First-principles data

In4Br3Cl (Cm)
functional: DFT (r2SCAN)
mean clamped-ion dielectric constant: 6.560
polarization-averaged long-wavelength refractive index: 2.561

Ag3VTe4 (P-43m)
functional: DFT-PBEsol
remark: doubtful
mean clamped-ion dielectric constant: 9.404
polarization-averaged long-wavelength refractive index: 3.067

scheelite-type ScVO4 (I41/a)
functional: DFT-PBEsol
mean clamped-ion dielectric constant: 6.182
polarization-averaged long-wavelength refractive index: 2.486
birefringence (n_e − n_o): -0.175

Ba2LaTaSe6 (R-3)
functional: r²SCAN+D3(BJ)
remark: doubtful
mean clamped-ion dielectric constant: 8.887
polarization-averaged long-wavelength refractive index: 2.981

BaCdPt2O6 (Amm2)
functional: DFT-PBEsol
remark: doubtful
mean clamped-ion dielectric constant: 9.344
polarization-averaged long-wavelength refractive index: 3.057

SrInClBr2 (P21/m)
functional: DFT-PBEsol
mean clamped-ion dielectric constant: 4.069
polarization-averaged long-wavelength refractive index: 2.017

ZnSiN2 (R3m), on the lattice of ZnGeN2
functional: DFT (r2SCAN)
remark: doubtful
mean clamped-ion dielectric constant: 5.769
polarization-averaged long-wavelength refractive index: 2.402
measured: ZnSiN2 (Pna21): refractive index = 2.205 (film, at 676.4 nm, along c, TE max guided mode, assumed to be n_z)

Mg2Zn3SeTe4 (R3m)
functional: DFT-PBEsol
remark: doubtful
mean clamped-ion dielectric constant: 7.421
direction-averaged lattice contribution to the thermal conductivity at 300 K: 9.043 W/mK
lattice contribution to the thermal conductivity normal to the c axis at 300 K: 10.51 W/mK
lattice thermal conductivity κ_L along c at 300 K: 6.106 W/mK
mean phonon thermal conductivity κ_ph at 300 K, excluding phonon-isotope scattering: 9.333 W/mK
polarization-averaged long-wavelength refractive index: 2.724

ScSnIO6 (P312)
functional: DFT-PBEsol
remark: doubtful
mean clamped-ion dielectric constant: 6.085
polarization-averaged long-wavelength refractive index: 2.467

CsAg2F3 (Immm)
functional: DFT-PBEsol
remark: doubtful
mean clamped-ion dielectric constant: 3.466
polarization-averaged long-wavelength refractive index: 1.862

cubic Rb2TeI6, on the lattice of Cs2TeI6
functional: DFT (r2SCAN)
mean clamped-ion dielectric constant: 4.642
polarization-averaged long-wavelength refractive index: 2.155
birefringence (n_e − n_o): 0.000

Cs2KLa3Te5Se (P1)
functional: DFT (r2SCAN)
mean clamped-ion dielectric constant: 5.340
polarization-averaged long-wavelength refractive index: 2.311

CaHgBr2 (R-3m)
functional: DFT (LDA)
mean clamped-ion dielectric constant: 3.458
polarization-averaged long-wavelength refractive index: 1.859
birefringence (n_e − n_o): -0.065
lowest zone-center optical phonon frequency (negative if imaginary): 26.28 cm^-1

MgCdHgS3 (Cm)
functional: DFT-PBEsol
remark: doubtful
mean clamped-ion dielectric constant: 6.355
polarization-averaged long-wavelength refractive index: 2.521

Mg2SiGeAs4 (I-4)
functional: DFT-PBEsol
remark: doubtful
mean clamped-ion dielectric constant: 11.20
polarization-averaged long-wavelength refractive index: 3.347

PdPbF6 (R-3), +2% biaxial strain in the (0001) plane
functional: SG4
mean clamped-ion dielectric constant: 3.761
polarization-averaged long-wavelength refractive index: 1.939

MgHgZn2Te3Se (Cm)
functional: DFT (r2SCAN)
mean clamped-ion dielectric constant: 7.572
polarization-averaged long-wavelength refractive index: 2.752

Ba2SrCaC4O12 (Pm)
functional: r²SCAN+D4
mean clamped-ion dielectric constant: 2.686
polarization-averaged long-wavelength refractive index: 1.639

CsRbO2 (C2221)
functional: r²SCAN+D3(BJ)-ATM
mean clamped-ion dielectric constant: 2.848
polarization-averaged long-wavelength refractive index: 1.688

RbLiI2 (Cmcm)
functional: DFT (r2SCAN)
mean clamped-ion dielectric constant: 2.901
polarization-averaged long-wavelength refractive index: 1.703

BeZnTeSe (P1)
functional: DFT-PBEsol
remark: doubtful: it relaxed to a cell whose proportions differ from the given one's by over 8%
mean clamped-ion dielectric constant: 7.597
polarization-averaged long-wavelength refractive index: 2.756

IrSnS (P21/c)
functional: DFT-PBEsol
remark: doubtful
mean clamped-ion dielectric constant: 19.13
polarization-averaged long-wavelength refractive index: 4.373

Ca3ZnN2O (P4/mmm)
functional: DFT-PBEsol
remark: doubtful
mean clamped-ion dielectric constant: 5.645
polarization-averaged long-wavelength refractive index: 2.376

La3InS6 (R3)
functional: r²SCAN+D3(BJ)
mean clamped-ion dielectric constant: 6.029
polarization-averaged long-wavelength refractive index: 2.455
birefringence (n_e − n_o): -0.055

Li2AlCoO4 (P2/m)
functional: N12
remark: doubtful
mean clamped-ion dielectric constant: 4.819
polarization-averaged long-wavelength refractive index: 2.195

NaLiMgS2 (P3m1)
functional: DFT-PBEsol
mean clamped-ion dielectric constant: 4.061
polarization-averaged long-wavelength refractive index: 2.015
birefringence (n_e − n_o): 0.007

PbMgSnS3 (Imm2)
functional: DFT-PBEsol
remark: doubtful
mean clamped-ion dielectric constant: 14.02
polarization-averaged long-wavelength refractive index: 3.745

Sr2OsH6 (Fm-3m)
functional: DFT (r2SCAN)
mean clamped-ion dielectric constant: 3.982
polarization-averaged long-wavelength refractive index: 1.996
birefringence (n_e − n_o): 0.000

K2LiF3 (C2/c)
functional: DFT-PBEsol
mean clamped-ion dielectric constant: 2.027
polarization-averaged long-wavelength refractive index: 1.424

Cd2HfO4 (C2/m)
functional: EV93
mean clamped-ion dielectric constant: 4.465
polarization-averaged long-wavelength refractive index: 2.113

LiN3 (C2/m)
functional: DFT-PBEsol
mean clamped-ion dielectric constant: 2.927
polarization-averaged long-wavelength refractive index: 1.711

NaMg2Cd2P3 (R-3m)
functional: DFT-PBEsol
remark: doubtful
mean clamped-ion dielectric constant: 10.10
polarization-averaged long-wavelength refractive index: 3.178